Calculated properties

Carbon on the nitrogen site (C_N) in sinoite (disilicon dinitride oxide) (lowest formation energy configuration for each q) was studied in HSE06 hybrid DFT (remark: the supercell may bias an open shell's anisotropy; not checked against measurements), where its transition level above the valence band top at a hydrostatic volume change of -1.5% (0/-1) equals 2.693 eV, its transition level above the valence band top at a hydrostatic volume change of +1.5% (0/-1) equals 2.640 eV, its transition level above the valence band top at -2% biaxial strain in the (001) plane (0/-1) equals 2.783 eV, its transition level above the valence band top at +2% biaxial strain in the (001) plane (0/-1) equals 2.610 eV, its transition level above the valence band top at -1% strain under uniaxial stress along [100] (0/-1) equals 2.688 eV and its transition level above the valence band top at +1% strain under uniaxial stress along [100] (0/-1) equals 2.637 eV. Interstitial hydrogen next to magnesium on the aluminum site (H_i–Mg_Al) in theta-aluminium oxide in C2/m (lowest formation energy configuration for each q) was studied in HSE06 hybrid DFT (remark: the pair may not be bound; not checked against measurements), where its transition level above the valence band top at a hydrostatic volume change of -1.5% (0/-2) equals 5.025 eV, its transition level above the valence band top at a hydrostatic volume change of +1.5% (0/-2) equals 4.936 eV, its transition level above the valence band top at -2% biaxial strain in the (001) plane (0/-2) equals 5.008 eV, its transition level above the valence band top at +2% biaxial strain in the (001) plane (0/-2) equals 4.940 eV, its transition level above the valence band top at -1% strain under uniaxial stress along [100] (0/-2) equals 4.985 eV and its transition level above the valence band top at +1% strain under uniaxial stress along [100] (0/-2) equals 4.975 eV. Within HSE06 hybrid DFT, a nitrogen vacancy (V_N) in cubic boron nitride (lowest formation energy configuration for each q) (remark: not checked against measurements) is found to have a transition level above the valence band top at a hydrostatic volume change of -1.5% (0/-1) of 4.682 eV, a transition level above the valence band top at a hydrostatic volume change of +1.5% (0/-1) of 4.669 eV, a transition level above the valence band top at -2% biaxial strain in the (001) plane in the most favourable orientation (0/-1) of 4.264 eV, a transition level above the valence band top at -1% strain under uniaxial stress along [110] in the most favourable orientation (0/-1) of 4.551 eV and a transition level above the valence band top at +1% strain under uniaxial stress along [110] in the most favourable orientation (0/-1) of 4.589 eV. Within HSE06 hybrid DFT, nitrogen on the oxygen site next to chlorine on the oxygen site (N_O–Cl_O) in monoclinic zirconium oxide in P21/c (lowest formation energy configuration for each q) (remark: the supercell may bias an open shell's anisotropy; unreliable, as a carrier is only weakly bound; its two charges lie on unlike sites or axes; not checked against measurements) is found to have a transition level above the valence band top at a hydrostatic volume change of -1.5% (0/-1) of 5.002 eV, a transition level above the valence band top at a hydrostatic volume change of +1.5% (0/-1) of 4.968 eV, a transition level above the valence band top at -2% biaxial strain in the (001) plane (0/-1) of 5.100 eV, a transition level above the valence band top at +2% biaxial strain in the (001) plane (0/-1) of 4.924 eV, a transition level above the valence band top at -1% strain under uniaxial stress along [100] (0/-1) of 5.016 eV and a transition level above the valence band top at +1% strain under uniaxial stress along [100] (0/-1) of 4.940 eV. A gallium vacancy next to tin on the gallium site (V_Ga–Sn_Ga) in beta-gallia in C2/m (lowest formation energy configuration for each q) was studied in HSE06 hybrid DFT (remark: the supercell may bias an open shell's anisotropy; its two charges lie on unlike sites or axes; not checked against measurements), where its transition level above the valence band top at a hydrostatic volume change of -1.5% (0/-2) equals 1.793 eV, its transition level above the valence band top at a hydrostatic volume change of +1.5% (0/-2) equals 1.707 eV, its transition level above the valence band top at -2% biaxial strain in the (001) plane (0/-2) equals 1.770 eV, its transition level above the valence band top at +2% biaxial strain in the (001) plane (0/-2) equals 1.559 eV, its transition level above the valence band top at -1% strain under uniaxial stress along [100] (0/-2) equals 1.776 eV and its transition level above the valence band top at +1% strain under uniaxial stress along [100] (0/-2) equals 1.715 eV. A nitrogen antisite on the aluminum site (N_Al) in w-aluminium nitride (lowest formation energy configuration for each q) was studied in HSE06 hybrid DFT (remark: not checked against measurements), where its transition level above the valence band top at a hydrostatic volume change of -1.5% (+2/+1) equals 1.391 eV, its transition level above the valence band top at a hydrostatic volume change of +1.5% (+2/+1) equals 1.212 eV, its transition level above the valence band top at -2% biaxial strain in the (001) plane (+2/+1) equals 1.760 eV, its transition level above the valence band top at +2% biaxial strain in the (001) plane (+2/+1) equals 0.776 eV, its transition level above the valence band top at -1% strain under uniaxial stress along [100] in the most favourable orientation (+2/+1) equals 1.304 eV and its transition level above the valence band top at +1% strain under uniaxial stress along [100] in the most favourable orientation (+2/+1) equals 1.165 eV. Interstitial scandium (Sc_i) in diamond cubic elemental silicon (lowest formation energy configuration for each q) was studied in HSE06 hybrid DFT (remark: the spin is unsure), where its transition level above the valence band top at a hydrostatic volume change of -1.5% (+2/+1) equals 0.529 eV, its transition level above the valence band top at a hydrostatic volume change of +1.5% (+2/+1) equals 0.573 eV, its transition level above the valence band top at -2% biaxial strain in the (001) plane in the most favourable orientation (+2/+1) equals 0.391 eV, its transition level above the valence band top at +2% biaxial strain in the (001) plane in the most favourable orientation (+2/+1) equals 0.429 eV, its transition level above the valence band top at -1% strain under uniaxial stress along [110] in the most favourable orientation (+2/+1) equals 0.465 eV and its transition level above the valence band top at +1% strain under uniaxial stress along [110] in the most favourable orientation (+2/+1) equals 0.511 eV. Within HSE06 hybrid DFT, carbon on the oxygen site (C_O) in monoclinic hafnium dioxide (lowest formation energy configuration for each q) (remark: the supercell may bias an open shell's anisotropy; its two charges lie on unlike sites or axes; not checked against measurements) is found to have a transition level above the valence band top at a hydrostatic volume change of -1.5% (+1/-2) of 3.020 eV, a transition level above the valence band top at a hydrostatic volume change of +1.5% (+1/-2) of 2.946 eV, a transition level above the valence band top at -2% biaxial strain in the (001) plane (+1/-2) of 3.062 eV, a transition level above the valence band top at +2% biaxial strain in the (001) plane (+1/-2) of 2.952 eV, a transition level above the valence band top at -1% strain under uniaxial stress along [100] (+1/-2) of 3.015 eV and a transition level above the valence band top at +1% strain under uniaxial stress along [100] (+1/-2) of 2.941 eV. Within HSE06 hybrid DFT, oxygen on the carbon site next to a carbon antisite on the silicon site (O_C–C_Si) in 3C-carborundum (lowest formation energy configuration for each q) (remark: not checked against measurements) is found to have a transition level above the valence band top at a hydrostatic volume change of -1.5% (+2/+1) of 1.309 eV, a transition level above the valence band top at a hydrostatic volume change of +1.5% (+2/+1) of 1.288 eV, a transition level above the valence band top at -2% biaxial strain in the (001) plane in the most favourable orientation (+2/+1) of 1.234 eV, a transition level above the valence band top at +2% biaxial strain in the (001) plane in the most favourable orientation (+2/+1) of 1.132 eV, a transition level above the valence band top at -1% strain under uniaxial stress along [110] in the most favourable orientation (+2/+1) of 1.225 eV and a transition level above the valence band top at +1% strain under uniaxial stress along [110] in the most favourable orientation (+2/+1) of 1.246 eV. Interstitial fluorine next to aluminum on the gallium site (F_i–Al_Ga) in monoclinic indium gallium zinc oxide in P2/m (ordered cation sublattice, most stable configuration taken separately for each charge state) was studied in HSE06 hybrid DFT (remark: the supercell may bias an open shell's anisotropy; not checked against measurements), where its transition level above the valence band top at a hydrostatic volume change of -1.5% (0/-1) equals 0.955 eV, its transition level above the valence band top at a hydrostatic volume change of +1.5% (0/-1) equals 1.066 eV, its transition level above the valence band top at -2% biaxial strain in the (001) plane (0/-1) equals 0.977 eV, its transition level above the valence band top at +2% biaxial strain in the (001) plane (0/-1) equals 0.948 eV, its transition level above the valence band top at -1% strain under uniaxial stress along [100] (0/-1) equals 0.992 eV and its transition level above the valence band top at +1% strain under uniaxial stress along [100] (0/-1) equals 1.031 eV. A phosphorus antisite on the indium site (P_In) in ZB indium(III) phosphide (lowest formation energy configuration for each q) was studied in HSE06 hybrid DFT, where its transition level above the valence band top at a hydrostatic volume change of -1.5% (+2/+1) equals 1.007 eV, its transition level above the valence band top at a hydrostatic volume change of +1.5% (+2/+1) equals 0.973 eV, its transition level above the valence band top at -2% biaxial strain in the (001) plane in the most favourable orientation (+2/+1) equals 0.924 eV, its transition level above the valence band top at +2% biaxial strain in the (001) plane in the most favourable orientation (+2/+1) equals 0.833 eV, its transition level above the valence band top at -1% strain under uniaxial stress along [110] in the most favourable orientation (+2/+1) equals 0.917 eV and its transition level above the valence band top at +1% strain under uniaxial stress along [110] in the most favourable orientation (+2/+1) equals 0.922 eV. Within HSE06 hybrid DFT, boron on the magnesium site next to boron on the magnesium site (B_Mg–B_Mg) in periclase (magnesia) (lowest formation energy configuration for each q) (remark: the supercell may bias an open shell's anisotropy; not checked against measurements) is found to have a transition level above the valence band top at a hydrostatic volume change of -1.5% (0/-1) of 6.421 eV, a transition level above the valence band top at a hydrostatic volume change of +1.5% (0/-1) of 6.177 eV, a transition level above the valence band top at -2% biaxial strain in the (001) plane in the most favourable orientation (0/-1) of 6.082 eV, a transition level above the valence band top at +2% biaxial strain in the (001) plane in the most favourable orientation (0/-1) of 5.878 eV, a transition level above the valence band top at -1% strain under uniaxial stress along [110] in the most favourable orientation (0/-1) of 6.232 eV and a transition level above the valence band top at +1% strain under uniaxial stress along [110] in the most favourable orientation (0/-1) of 6.243 eV. Within HSE06 hybrid DFT, a nitrogen antisite on the gallium site (N_Ga) in wurtzite gallium(III) nitride (lowest formation energy configuration for each q) (remark: not checked against measurements) is found to have a transition level above the valence band top at a hydrostatic volume change of -1.5% (+2/+1) of 0.928 eV, a transition level above the valence band top at a hydrostatic volume change of +1.5% (+2/+1) of 1.213 eV, a transition level above the valence band top at -2% biaxial strain in the (001) plane (+2/+1) of 0.242 eV, a transition level above the valence band top at -1% strain under uniaxial stress along [100] in the most favourable orientation (+2/+1) of 0.997 eV and a transition level above the valence band top at +1% strain under uniaxial stress along [100] in the most favourable orientation (+2/+1) of 1.249 eV. Pt on Si's site in β-Si3N4 in P63/m (in its lowest form at each charge) was studied in HSE06 hybrid DFT (remark: the supercell may bias an open shell's anisotropy; not checked against measurements), where its transition level above the valence band top at a hydrostatic volume change of -1.5% (0/-1) equals 2.118 eV, its transition level above the valence band top at a hydrostatic volume change of +1.5% (0/-1) equals 2.021 eV, its transition level above the valence band top at -2% biaxial strain in the (001) plane (0/-1) equals 2.025 eV, its transition level above the valence band top at +2% biaxial strain in the (001) plane (0/-1) equals 2.024 eV, its transition level above the valence band top at -1% strain under uniaxial stress along [100] in the most favourable orientation (0/-1) equals 2.076 eV and its transition level above the valence band top at +1% strain under uniaxial stress along [100] in the most favourable orientation (0/-1) equals 2.087 eV. Within HSE06 hybrid DFT, interstitial hydrogen next to aluminum on the zirconium site (H_i–Al_Zr) in monoclinic hafnium zirconate in Pc (atomically ordered alloy, global-minimum geometry for each charge state q) (remark: not checked against measurements) is found to have a transition level above the valence band top at a hydrostatic volume change of -1.5% (0/-2) of 4.435 eV, a transition level above the valence band top at a hydrostatic volume change of +1.5% (0/-2) of 4.392 eV, a transition level above the valence band top at -2% biaxial strain in the (001) plane (0/-2) of 4.370 eV, a transition level above the valence band top at +2% biaxial strain in the (001) plane (0/-2) of 4.397 eV, a transition level above the valence band top at -1% strain under uniaxial stress along [100] (0/-2) of 4.376 eV and a transition level above the valence band top at +1% strain under uniaxial stress along [100] (0/-2) of 4.444 eV. Within HSE06 hybrid DFT, lithium on the indium site (Li_In) in c-indium sesquioxide (lowest formation energy configuration for each q) (remark: not checked against measurements) is found to have a transition level above the valence band top at a hydrostatic volume change of -1.5% (0/-2) of 1.740 eV, a transition level above the valence band top at a hydrostatic volume change of +1.5% (0/-2) of 1.681 eV, a transition level above the valence band top at -2% biaxial strain in the (001) plane in the most favourable orientation (0/-2) of 1.810 eV, a transition level above the valence band top at +2% biaxial strain in the (001) plane in the most favourable orientation (0/-2) of 1.695 eV, a transition level above the valence band top at -1% strain under uniaxial stress along [110] in the most favourable orientation (0/-2) of 1.751 eV and a transition level above the valence band top at +1% strain under uniaxial stress along [110] in the most favourable orientation (0/-2) of 1.708 eV. Within HSE06 hybrid DFT, a substitutional nitrogen atom (N_C) in cubic diamond (carbon) (lowest formation energy configuration for each q) is found to have a transition level above the valence band top at a hydrostatic volume change of -1.5% (+1/0) of 3.583 eV, a transition level above the valence band top at a hydrostatic volume change of +1.5% (+1/0) of 3.423 eV, a transition level above the valence band top at -2% biaxial strain in the (001) plane in the most favourable orientation (+1/0) of 3.534 eV, a transition level above the valence band top at +2% biaxial strain in the (001) plane in the most favourable orientation (+1/0) of 3.050 eV, a transition level above the valence band top at -1% strain under uniaxial stress along [110] in the most favourable orientation (+1/0) of 3.418 eV and a transition level above the valence band top at +1% strain under uniaxial stress along [110] in the most favourable orientation (+1/0) of 3.310 eV. Within HSE06 hybrid DFT, interstitial copper next to carbon on the silicon site (Cu_i–C_Si) in quartz (silicon dioxide) in P3221 (lowest formation energy configuration for each q) (remark: the supercell may bias an open shell's anisotropy; not checked against measurements) is found to have a transition level above the valence band top at a hydrostatic volume change of -1.5% (+1/0) of 4.691 eV, a transition level above the valence band top at a hydrostatic volume change of +1.5% (+1/0) of 4.350 eV, a transition level above the valence band top at -2% biaxial strain in the (001) plane (+1/0) of 5.070 eV, a transition level above the valence band top at -1% strain under uniaxial stress along [100] in the most favourable orientation (+1/0) of 4.643 eV and a transition level above the valence band top at +1% strain under uniaxial stress along [100] in the most favourable orientation (+1/0) of 4.382 eV. Within HSE06 hybrid DFT, B on Ga's site next to interstitial H in zinc-blende GaAs in F-43m (in its lowest form at each charge) is found to have a transition level above the valence band top at a hydrostatic volume change of -1.5% (+1/0) of 0.436 eV, a transition level above the valence band top at a hydrostatic volume change of +1.5% (+1/0) of 0.404 eV, a transition level above the valence band top at -2% biaxial strain in the (001) plane in the most favourable orientation (+1/0) of 0.385 eV, a transition level above the valence band top at +2% biaxial strain in the (001) plane in the most favourable orientation (+1/0) of 0.299 eV, a transition level above the valence band top at -1% strain under uniaxial stress along [110] in the most favourable orientation (+1/0) of 0.342 eV and a transition level above the valence band top at +1% strain under uniaxial stress along [110] in the most favourable orientation (+1/0) of 0.375 eV.